Calculated properties

## orthorhombic (Pca2_1) Hf0.5Zr0.5O2(001) ferroelectric capacitor with Pd(110) electrodes at zero bias, 8 cation planes thick, ordered alloy, fcc Pd strained to fit the film, abrupt single-domain model, polarization counted from cubic fluorite, at the interface that the polarization points toward
r²SCAN+rVV10 results
remark: not checked against measurements; an electrode reconstructed
areal density of contacts from the film's Hf to the electrode's Pd: 11.4 per nm²
shortest length of contacts from the film's Hf to the electrode's Pd: 2.60 Å
mean length of contacts from the film's Hf to the electrode's Pd: 3.00 Å